According to r2SCAN, an O atom (bonded to 1 In and 2 Zn; 3.32 Å from the defect) at interstitial H (charge +1; as a hydroxyl; nearest metals Zn at 2.5 Å, Zn at 2.6 Å, Zn at 2.6 Å, In at 2.7 Å and In at 3.2 Å) in amorphous InGaZnO4 of low density (5.24 g/cm³) (remark: such values missed their lab check; a learned potential made the glass; includes a lasting rearrangement of the glass) has a ¹⁷O C_Q of 4.94 MHz and an electric field gradient asymmetry parameter of 0.66.